Computed values

According to r²SCAN+rVV10, the etch step (*O)2(*S)SiF + H(g) → (*O)(*S)SiF• + *OH (H• breaking the Si-O back bond, from the O side; S in place of one of the site's O neighbours) on hydroxylated (101) surface of α-cristobalite SiO2 with 4.9 single silanol groups nm⁻² (periodic surface cell, 1.63 nm² in area) has a new O–H bond length in the product of 0.97 Å.